Calculated properties

We ran RPBE//r2SCAN+rVV10 on the removal of one surface atom as SiCl3(g) on silicon (100) surface, initially bare with p(2×2) buckled dimers, with 10.2 × 10¹⁴ Cl atoms/cm² adsorbed (1.18 nm² supercell) (remark: not checked against measurements; a rebuilt layer, which a real surface needn't reach; an upper bound) and found that its E_removal (easiest site found, any ligands from the surface) is 1.75 eV.
When the removal of one surface atom as AlF(g) on Al(100) slab, initially bare, with F surface coverage of 12.6 atoms per square nanometre (1.27 nm² supercell) is calculated with r2SCAN+rVV10 (remark: not checked against measurements; a rebuilt layer, which a real surface needn't reach; an upper bound), the E_removal (easiest site found, any ligands from the surface) is 3.46 eV.